When 3R-WS$_{2}$ in R3m, rhombohedral is calculated with DD-RSH-CAM, the calculated band gap is 1.7 eV. As measured, it has an optical gap of 2.07 eV (3R).
When hexagonal Sc$_{2}$SeP in P6$_{3}$/mmc, hexagonal is calculated with WC, the calculated band gap is 0.0 eV.
We ran DFT (PBEsol) on monoclinic MgIn$_{2}$ in C2/c, monoclinic and found that its calculated band gap is 0.0 eV.
When PdRh2 in I4/mmm is calculated with HSE06 hybrid DFT, the calculated band gap is 0.0 eV.
We ran OFR2 on Pt3Ag2Cu in P-3m1 (-2% uniaxial strain along [11-20]) and found that its calculated band gap is 0.0 eV.
We ran DFT-LDA on trigonal ScInAlN$_{3}$ in P3m1, trigonal (pressurized to 8 GPa) and found that its calculated band gap is 1.6 eV.
We ran HSE06 hybrid DFT on trigonal SnWSe$_{2}$Te$_{2}$ in P3m1, trigonal and found that its calculated band gap is 0.0 eV.
When tetragonal SrAu$_{2}$As$_{2}$ in I4/mmm, tetragonal (lattice fixed to that of SrPd$_{2}$As$_{2}$) is calculated with DFT (PBEsol), the calculated band gap is 0.0 eV.